Simulation summary

- the gas-phase ligand exchange Ta(N(CH3)2)5 + SiH2Cl2 → Ta(N(CH3)2)4Cl + SiH2ClN(CH3)2: ωB97M-V//ωB97X-D3(BJ) (remark: not checked against measurements) enthalpy of the singlet transition state for step 2 of 2 relative to the separated reactants at 298 K -22.7 kJ/mol
- metathesis reaction Ir(CH2CHCH2)(CO)3 + Zn(C2H5)2 → Ir(C2H5)(CO)3 + Zn(CH2CHCH2)(C2H5) in the gas phase: r2SCAN-D4//ωB97X-D3(BJ) (remark: not checked against measurements; DFT didn't confirm the whole path; the saddle lies below the separated products; part of the path wasn't followed, so the barrier may be higher) enthalpy of the singlet transition state relative to the separated reactants at 298 K -1.3 kJ/mol
- metathesis reaction ReF6 + Al(CH3)2Cl → ReClF5 + Al(CH3)2F in the gas phase: ωB97M-V//ωB97X-D3(BJ) (remark: not checked against measurements; strong spin-orbit coupling is left out) transition-state enthalpy at 298 K relative to the separated reactants, doublet path, step 1 of 2 -1.0 kJ/mol